GGA-PBEsol gives trigonal Ca<sub>2</sub>SnSe<sub>3</sub> (P-3m1) a volume of 25.9 Å³/atom.
MACE-MPA-0 (machine-learned potential) predicts that orthorhombic PbPdPt<sub>2</sub>O<sub>6</sub> (Cmmm) has an energy of formation of -0.80 eV/atom.